Calculated properties

We ran r2SCAN+rVV10 on polar o-Hf0.75Zr0.25O2 with 6.25% of the cations replaced by Al and 1.56% of the O sites left vacant as compensation (cell relaxed to zero stress, single Hf23Zr7Al2O63 SQS, all units switched together through Pbcm, oxygen penetrating the cation planes) (remark: not checked against measurements) and found that its ferroelectric switching barrier is 147.5 meV per formula unit, its energy of the polarization-reversed state with respect to the starting state, for a fixed dopant arrangement is 10.3 meV per formula unit and its half the switched polarization along c is 72.4 μC/cm². We ran HSE06 on r2SCAN+rVV10 geometries on polar o-HfO2 with 6.25% of the cations replaced by La and 1.56% of the O sites left vacant as compensation ((111) film, in-plane biaxial strain 0%, a single quasi-random Hf30La2O63 configuration, best (lowest) unconstrained path found for reversing P in 32 f.u.) (remark: not checked against measurements; the saddle is unconfirmed) and found that its ferroelectric switching barrier is 29.5 meV per formula unit. When wurtzite-type GaN with calcium substituted on 16.7% and niobium on 8.33% of the cation sites (0 GPa, one Ga36Ca8Nb4N48 quasirandom supercell, lowest of the unconstrained ferroelectric switching paths found, 48 formula units) is calculated with DFT (LDA) (remark: not checked against measurements), the ferroelectric switching barrier is 84.7 meV per formula unit. We ran DFT (r2SCAN) on polar orthorhombic (Pca21) ZrO2 with N on 3.12% of the anion sites and compensating vacancies on 1.56% of the O sites ((111) film at -2% biaxial strain, Zr32O61N2 cell, uniform polarization reversal with oxygen crossing the cation planes, through Pbcm) (remark: not checked against measurements) and found that its ferroelectric switching barrier is 145.5 meV per formula unit, its energy of the polarization-reversed state with respect to the starting state, for a fixed dopant arrangement is 19.0 meV per formula unit and its half the switched polarization along c is 67.8 μC/cm². When wurtzite ZnO with Li on 25% of the cation sites and In on 25% of the cation sites (stress-free, one quasi-random Zn24Li12In12O48 cell, uniform polarization reversal through the layered hexagonal structure) is calculated with HSE06 on r2SCAN+rVV10 geometries (remark: not checked against measurements), the ferroelectric switching barrier is 54.0 meV per formula unit. We ran DFT (PBEsol) on wurtzite-type AlN with beryllium substituted on 16.7% and titanium on 16.7% of the cation sites (0 GPa, one Al32Be8Ti8N48 quasirandom supercell, lowest of the unconstrained ferroelectric switching paths found, 48 formula units) (remark: not checked against measurements) and found that its ferroelectric switching barrier is 60.3 meV per formula unit. When polar o-Hf0.5Zr0.5O2 with 12.5% of the cations replaced by Sc and 3.12% of the O sites left vacant as compensation ((111) film, in-plane biaxial strain -2%, a single quasi-random Hf14Zr14Sc4O62 configuration, best (lowest) unconstrained path found for reversing P in 32 f.u.) is calculated with DFT (PBEsol) (remark: not checked against measurements; the polar phase is strongly distorted), the ferroelectric switching barrier is 12.0 meV per formula unit. When Hf0.5Zr0.5O2 in the polar orthorhombic Pca2_1 structure with S substituted on 1.56% of the anion sites (cell relaxed to zero stress, single Hf16Zr16O63S SQS, all units switched together through Pbcm, oxygen penetrating the cation planes) is calculated with r2SCAN+rVV10 (remark: not checked against measurements), the ferroelectric switching barrier is 131.6 meV per formula unit, the energy of the polarization-reversed state with respect to the starting state, for a fixed dopant arrangement is 0.9 meV per formula unit and the half the switched polarization along c is 64.2 μC/cm². When the polar Pca2₁ phase of ZrO2 with 3.12 cat.% La and H on 1.56% of anion sites (zero external stress, single Zr31LaO63H SQS cell, concerted ferroelectric switching via tetragonal geometry) is calculated with DFT (PBEsol) (remark: not checked against measurements), the ferroelectric switching barrier is 42.5 meV per formula unit, the energy of the polarization-reversed state with respect to the starting state, for a fixed dopant arrangement is 11.3 meV per formula unit and the half the switched polarization along c is 51.5 μC/cm². We ran DFT (PBEsol) on polar orthorhombic Hf0.5Zr0.5O2 (space group Pca2_1) with 3.12% of the cations replaced by Ge and 3.12% by Ce (cell relaxed to zero stress, single Hf15Zr15GeCeO64 SQS, all units switched together through Pbcm, oxygen penetrating the cation planes) (remark: not checked against measurements) and found that its ferroelectric switching barrier is 150.8 meV per formula unit, its energy of the polarization-reversed state with respect to the starting state, for a fixed dopant arrangement is 1.8 meV per formula unit and its half the switched polarization along c is 71.7 μC/cm². When polar orthorhombic ZrO2 (space group Pca2_1) with 3.12% of the cations replaced by Si and 3.12% by Sn (all stresses relaxed to zero, one SQS model Zr30SiSnO64, homogeneous (not domain-wall) switching with polar and spacer layers swapped) is calculated with r2SCAN+rVV10 (remark: not checked against measurements), the ferroelectric switching barrier is 10.6 meV per formula unit, the energy of the polarization-reversed state with respect to the starting state, for a fixed dopant arrangement is -3.2 meV per formula unit and the half the switched polarization along c is 39.6 μC/cm². We ran r2SCAN+rVV10 on the polar Pca2₁ phase of HfO2 with 6.25 cat.% La and H on 3.12% of anion sites (all stresses relaxed to zero, one SQS model Hf30La2O62H2, homogeneous (not domain-wall) switching with polar and spacer layers swapped) (remark: not checked against measurements) and found that its ferroelectric switching barrier is 93.1 meV per formula unit, its energy of the polarization-reversed state with respect to the starting state, for a fixed dopant arrangement is 36.1 meV per formula unit and its half the switched polarization along c is 50.3 μC/cm². When HfO2 in the polar orthorhombic (Pca2₁) phase with anion-site N (3.12%) and compensating vacancies on 1.56% of the O sites ((001) film at 0% biaxial strain, Hf32O61N2 cell, lowest unconstrained path found for polarization reversal in 32 formula units) is calculated with DFT (r2SCAN) (remark: not checked against measurements; the path passes a structure below both polar states), the ferroelectric switching barrier is 42.9 meV per formula unit. When wurtzite-type GaN with strontium substituted on 16.7% and germanium on 16.7% of the cation sites (stress-free, single Ga32Sr8Ge8N48 special quasirandom structure, collective polarization reversal through the hexagonal-BN-like intermediate) is calculated with DFT (PBEsol) (remark: not checked against measurements), the ferroelectric switching barrier is 406.1 meV per formula unit, the energy of the polarization-reversed state with respect to the starting state, for a fixed dopant arrangement is -4.9 meV per formula unit and the half the switched polarization along c is 122.4 μC/cm². We ran DFT (PBEsol) on wurtzite-type AlN with zinc substituted on 8.33% and titanium on 8.33% of the cation sites ((0001)-oriented film at 0% epitaxial strain, biaxial, one Al40Zn4Ti4N48 special quasirandom structure, uniform switching through the hexagonal layered (h-BN-type) phase) (remark: not checked against measurements) and found that its ferroelectric switching barrier is 318.5 meV per formula unit, its energy of the polarization-reversed state with respect to the starting state, for a fixed dopant arrangement is 3.1 meV per formula unit and its half the switched polarization along c is 129.5 μC/cm². When In-doped wurtzite ZnO with In on 8.33% of cation sites and charge-compensating vacancies on 4.17% of cation sites (stress-free, single Zn42In4O48 special quasirandom structure, collective polarization reversal through the hexagonal-BN-like intermediate) is calculated with DFT (LDA) (remark: not checked against measurements), the ferroelectric switching barrier is 81.6 meV per formula unit, the energy of the polarization-reversed state with respect to the starting state, for a fixed dopant arrangement is -4.5 meV per formula unit and the half the switched polarization along c is 80.4 μC/cm². We ran DFT (r2SCAN) on Hf/C co-substituted wurtzite Al0.75Sc0.25N (2.08% of cation sites Hf, 2.08% of anion sites C) (0 GPa, one Al35Sc12HfCN47 quasirandom supercell, lowest of the unconstrained ferroelectric switching paths found, 48 formula units) (remark: not checked against measurements) and found that its ferroelectric switching barrier is 67.0 meV per formula unit. We ran DFT (LDA) on polar orthorhombic (Pca21) HfO2 with In on 6.25% of the cation sites and compensating vacancies on 1.56% of the O sites ((111) film at -2% biaxial strain, one quasi-random Hf30In2O63 cell, uniform polarization reversal through the tetragonal structure) (remark: not checked against measurements; the tetragonal structure is distorted) and found that its ferroelectric switching barrier is 47.0 meV per formula unit, its energy of the polarization-reversed state with respect to the starting state, for a fixed dopant arrangement is 5.2 meV per formula unit and its half the switched polarization along c is 55.5 μC/cm². When wurtzite-type GaN with strontium substituted on 4.17% and titanium on 4.17% of the cation sites (stress-free, single Ga44Sr2Ti2N48 special quasirandom structure, collective polarization reversal through the hexagonal-BN-like intermediate) is calculated with DFT (PBEsol) (remark: not checked against measurements), the ferroelectric switching barrier is 415.0 meV per formula unit, the energy of the polarization-reversed state with respect to the starting state, for a fixed dopant arrangement is 3.8 meV per formula unit and the half the switched polarization along c is 130.5 μC/cm². We ran DFT (PBEsol) on wurtzite-type AlN with gallium substituted on 8.33% and yttrium on 8.33% of the cation sites (stress-free, single Al40Ga4Y4N48 special quasirandom structure, collective polarization reversal through the hexagonal-BN-like intermediate) (remark: not checked against measurements) and found that its ferroelectric switching barrier is 208.3 meV per formula unit and its energy of the polarization-reversed state with respect to the starting state, for a fixed dopant arrangement is 2.5 meV per formula unit. When wurtzite-type AlN with magnesium substituted on 16.7% and zirconium on 16.7% of the cation sites ((0001)-oriented film at 0% epitaxial strain, biaxial, one Al32Mg8Zr8N48 special quasirandom structure, uniform switching through the hexagonal layered (h-BN-type) phase) is calculated with HSE06 on r2SCAN+rVV10 geometries (remark: not checked against measurements), the ferroelectric switching barrier is 249.9 meV per formula unit. When cation-deficient wurtzite Al0.75Sc0.25N with 2.08% of cation sites vacant to compensate O on 6.25% of anion sites ((0001)-oriented film at -1% epitaxial strain, biaxial, one Al35Sc12N45O3 special quasirandom structure, uniform switching through the hexagonal layered (h-BN-type) phase) is calculated with DFT (r2SCAN) (remark: not checked against measurements), the ferroelectric switching barrier is 359.8 meV per formula unit and the energy of the polarization-reversed state with respect to the starting state, for a fixed dopant arrangement is 10.9 meV per formula unit. We ran HSE06 on r2SCAN+rVV10 geometries on Mn-doped wurtzite ZnO with Mn on 4.17% of cation sites (stress-free, single Zn46Mn2O48 special quasirandom structure, collective polarization reversal through the hexagonal-BN-like intermediate) (remark: not checked against measurements; a structure has almost no gap, so the k-mesh may be too coarse) and found that its ferroelectric switching barrier is 126.8 meV per formula unit. We ran DFT (PBEsol) on wurtzite GaN with Sr on 8.33% of the cation sites and Ge on 8.33% of the cation sites (stress-free, one quasi-random Ga40Sr4Ge4N48 cell, lowest unconstrained path found for polarization reversal in 48 formula units) (remark: not checked against measurements) and found that its ferroelectric switching barrier is 83.6 meV per formula unit.